Simulation summary

O-deficient, Yb-doped monoclinic ZrO2 (P21/c), 18.8% of cation sites holding Yb and 4.69% of O sites empty for charge neutrality, cell and ions relaxed to zero stress, single Zr26Yb6O61 SQS cell
functional: PBEsol
remark: not checked against measurements; the monoclinic phase is strongly distorted
direction-averaged optical permittivity: 5.03

In-Zn-O in the amorphous phase (In:Zn at. ratio 1:2), Zn atom (bonded to 5 O at 1.96 to 2.21 Å), sample 1, generated by quenching, no defect introduced
functional: r2SCAN with semicore states
remark: such values missed their lab check; a learned potential made the glass
⁶⁷Zn quadrupole coupling C_Q (eQV_zz/h): 12.1 MHz

non-crystalline SiO2 carrying 4.1 OH per nm² of surface, N atom (in C12H34N4Zr; bonded to H, 2 C and Zr; donating an H bond to O) of reacted Zr(NEtMe)4 (turned into C12H34N4Zr (with H2 from the slab, on O)), adsorbate coverage of 0.69 per nm²
functional: HSE06 ΔSCF on r2SCAN+rVV10 geometries
remark: not checked against measurements; one small patch, and a learned potential made the glass; the surface is metastable, as it has a lower form; other products may be lower
N 1s core-level shift with respect to N bound to 2 C and Zr in gaseous Zr(NEtMe)4: 2.57 eV

β-silicon nitride, native silicon interstitial (Si_i), spin state with total moment 0 μB for defect charge 0 and 1 μB for defect charge -1
functional: HSE06
remark: the spin is unsure; a lower electronic state was found; one vibration describes it poorly; such barriers missed their lab check, and real ones can be far lower
E_b (Marcus), electron capture, q = 0: 0.03 eV
activation barrier for capture of a hole at charge -1, Marcus model: 1.30 eV

Mo (Im-3m), (7 7 -2) surface, unreconstructed, vicinal to (110)
functional: PBEsol
remark: not checked against measurements
surface energy σ: 3.35 J/m^2

CCC* → C2* + C* on Al-terminated Al3Ta(110)
functional: rev-vdW-DF2
remark: this method missed its lab check; the surface itself rearranges
barrier height from the adsorbed reactant to the transition state: 2.90 eV

freestanding Hf0.5Zr0.5O2 membrane with (111) faces and 2 cation layers, derived from the monoclinic P21/c polymorph, alternately stacked hafnium and zirconium planes, uncoated
functional: one-shot HSE06 on r2SCAN+rVV10 orbitals and geometries
remark: not checked against measurements; the k-mesh can miss a band edge
IP (average of both sides): 7.87 eV
depth of the conduction band minimum below the vacuum level, averaged over both faces: 2.24 eV
calculated VBM–CBM gap (counting any surface states): 5.63 eV

In2O3 (amorphous), O atom (bonded to 4 In at 2.15 to 2.19 Å), sample 1, generated by quenching, no defect introduced
functional: HSE06 on r2SCAN geometries
remark: such values missed their lab check; a learned potential made the glass
oxygen-17 quadrupolar coupling C_Q: 2.38 MHz

zirconium trialuminide (Al3Zr) (Pm-3m, no. 221), 0.2 at.% Zr-rich
functional: r2SCAN + transition-state theory with r2SCAN vibrations
remark: this method missed its lab check on diffusion in compounds; a lower path may exist
E_a of the net-transport (non-tracer) diffusivity of Al at 300 °C: 1.40 eV
lg D of Al at 100 °C, mass-transport diffusivity rather than tracer diffusivity, D in cm² s⁻¹: -21.9
lg D of Al at 300 °C, mass-transport diffusivity rather than tracer diffusivity, D in cm² s⁻¹: -15.3
lg D of Al at 400 °C, mass-transport diffusivity rather than tracer diffusivity, D in cm² s⁻¹: -13.4
pre-exponential term D_0 of Al diffusion (net transport, not tracer): 0.001 cm²/s
activation volume ΔV* of the net-transport diffusion coefficient of Al (not the tracer coefficient): 0.81 atomic volumes

porous OSG low-k dielectric (SiCOH) with Si:CH3 = 3:2 (represented by Si27C18O45H54), one Ar atom, at rest in the deepest energy well of a single cell, centered 2.83 Å from the closest atom of the undisturbed matrix, with a closest contact of 2.98 Å between Ar and H
functional: r2SCAN+rVV10
remark: the glass is a bond-switching model
largest harmonic wavenumber of the guest species with the host immobilized: 50 cm-1
2nd highest harmonic vibrational wavenumber of the guest in the rigid glass: 30 cm-1
3rd highest harmonic frequency of the guest (host atoms fixed): 20 cm-1

gaseous Ta(NMe2)3, name: tris(dimethylamido)tantalum
functional: binary-encounter-Bethe (BEB) theory on Hartree-Fock orbitals with an ωB97M-V threshold
remark: not checked against measurements; Hartree-Fock's electronic state may differ from DFT's
total electron-impact ionization cross section at 50 eV: 28.4 Å²
total electron-impact ionization cross section at 70 eV: 29.7 Å²
total electron-impact ionization cross section at 100 eV: 28.7 Å²
total electron-impact ionization cross section at 200 eV: 22.6 Å²
total electron-impact ionization cross section at 500 eV: 13.2 Å²
total electron-impact ionization cross section at 1000 eV: 7.97 Å²

Pt2Al3 (P-3m1), Pt-Al divacancy
functional: RPBE
remark: the same calculation in r2SCAN missed its lab check on diffusion in compounds
effective energy of formation of the defect at 300 °C, stoichiometric crystal: 2.46 eV

process e⁻ + Os(OH) → Os⁻ + OH (DEA, gas phase)
functional: B2GP-PLYP-D3(BJ)//ωB97X-D3(BJ)
remark: not checked against measurements
0 K thermochemical limit for the reaction: 2.74 eV

Ti(HN(CH3)2)(NH)* → Ti(NH)* + HN(CH3)2* on the N/Ti-terminated TiN(100) surface
functional: harmonic transition-state theory on RPBE//rev-vdW-DF2
log10 of the rate constant of the forward reaction in s⁻¹ at 200 °C: 2.1
log10 of the rate constant of the forward reaction in s⁻¹ at 300 °C: 3.9
log10 of the rate constant of the forward reaction in s⁻¹ at 400 °C: 5.2
base-10 logarithm of the per-site reverse rate constant in s⁻¹ at 300 °C and unit coverages: 10.0

gas-phase reaction SnCl3(NEt2) → SnHCl3 + EtN=CHMe
functional: transition-state theory on CCSD(T)//PBE0-D3(BJ)
remark: not checked against measurements
log10 of the high-pressure-limit rate constant in s⁻¹ at 200 °C: -12.3
log10 of the high-pressure-limit rate constant in s⁻¹ at 300 °C: -7.8
log10 of the high-pressure-limit rate constant in s⁻¹ at 400 °C: -4.6

amorphous InGaZnO4 quenched at 270 K/ps, O atom (bonded to 2 In, 1 Ga and 1 Zn; 3.65 Å from the defect) at an O vacancy holding two H (charge +2; as one H on metal and a hydroxyl; the missing O was bonded to 1 In, 1 Ga and 2 Zn; nearest metals Ga at 1.8 Å, In at 2.1 Å, Zn at 2.4 Å, Zn at 2.5 Å and In at 3.5 Å)
functional: r²SCAN
remark: not checked against measurements; a learned potential made the glass; without the cell's charged background, about 0.2 eV higher per unit of positive charge; with the core hole its sign may differ
O 1s binding energy shift in the initial-state approximation, relative to the O mean in the pristine film: 0.93 eV
ΔE_B(O 1s, initial state) with respect to the same site in the defect-free cell: 0.43 eV

PH2(OH) → PH2 + OH (gas phase)
functional: r2SCAN-D4//ωB97X-D3(BJ)
remark: not checked against measurements
BDE at 0 K: 3.57 eV

Si• with Ge, O and Si back bonds near the interface of HfO2/SiO2 on Si0.5Ge0.5(001) coherently strained to Si, 0.4 Å into the Si0.5Ge0.5 from interface 4, the lower (001) face of Si0.5Ge0.5 against SiO2, total charge 0, reaction: Si• + H2 → Si-H + H
functional: LC-ωPBE + transition-state theory with a kT/h prefactor
remark: one path at one site in one model; the released atom ends up bonded, not free; the same calculation in HSE06 missed its lab check
base-10 logarithm of the zero-point-corrected forward rate in s⁻¹ at 125 °C: 2.4
base-10 logarithm of the zero-point-corrected forward rate in s⁻¹ at 400 °C: 6.9

SiHCH2CHCH2* → CH2CHCH2* + SiH* on Si-terminated PtSi(011) (b < a < c)
functional: harmonic transition-state theory on RPBE//rev-vdW-DF2
remark: the saddle has no imaginary mode on a rigid slab
log10 of the rate constant of the forward reaction in s⁻¹ at 200 °C: 8.8
log10 of the rate constant of the forward reaction in s⁻¹ at 300 °C: 9.8
log10 of the rate constant of the forward reaction in s⁻¹ at 400 °C: 10.5
base-10 logarithm of the per-site reverse rate constant in s⁻¹ at 300 °C and unit coverages: 11.8

BN (F-43m), F on N's site, charge +1, 1 unpaired electron
functional: HSE06
remark: from a small supercell, whose images affect the defect strongly; rough, as an atom is too loosely held to be harmonic; rough, as its distortion may be an artifact of one k-point
on-site force constant of F along the softest direction: 4.6 eV/Å²
intermediate principal value of the onsite force-constant tensor Φ_ii of the fluorine atom: 4.9 eV/Å²
on-site force constant of F along the stiffest direction: 6.9 eV/Å²

H atom transfer from adsorbed CH3CH2CH to the Al-terminated RuAl(100) surface, leaving CH3CH2C*
functional: RPBE//rev-vdW-DF2
remark: not checked against measurements
reaction energy E_rxn, non-interacting separate adsorbates: 0.83 eV

wurtzite Ga0.75Sc0.25N with B on 12.5% of the cation sites, stress-free, one quasi-random Ga30Sc12B6N48 cell
functional: LDA
remark: not checked against measurements
c-axis longitudinal acoustic velocity with piezoelectric stiffening: 7.36 km s⁻¹

GaN(0001):H, reaction NH2(g) + H* → NH3(g) (abstraction by a radical) at a surface Ga atom, 3/4 ML H, 1.05 nm² supercell
functional: RPBE//r2SCAN+rVV10
remark: not checked against measurements
precursor-state adsorption energy before reaction (negative = bound): -1.17 eV
reaction energy ΔE, separated reactants → separated products: -1.44 eV
reaction energy from separated reactants to adsorbed products, before desorption: -2.63 eV
ΔE_des of the gaseous product: 1.19 eV

4H-silicon carbide (P6_3mc, no. 186), boron-oxygen pair (B_Si–O_C), 4H polytype, C(h) and Si(k) sites, q = 0, S = 1/2, symmetry ~Cs
functional: DD-PBE0 on HSE06 geometries
integrated spin density summed over all B sites: 0.25 electrons
integrated spin density summed over all C sites: 0.21 electrons
integrated spin density summed over all O sites: 0.03 electrons
integrated spin density summed over all Si sites: 0.51 electrons